BF3 at the mono-H-terminated Si(110) surface, one H per topmost Si (non-dissociative adsorption, θ = 0.80 nm⁻²) was studied in r2SCAN+rVV10, where its nearest nonbonded approach of adsorbate B to surface H equals 2.35 angstrom and its largest Δr(B–F) upon adsorption equals 0.004 angstrom.